{"compound": "Al₂LaSi₂", "space_group": "P3̄m1, no. 164", "system": "neutral La vacancy, 45-atom host supercell", "method": "HSE", "N(E) within ~0.4 eV of EF [states/eV per atom]": 0.251}
{"compound": "Cs2ScAgF6", "space_group": "Fm-3m", "system": "neutral Ag interstitial, 40-atom cell, from the pure elements", "method": "LDA", "remark": "doubtful: it includes the strain energy of another functional's geometry", "defect formation energy [eV]": 3.76}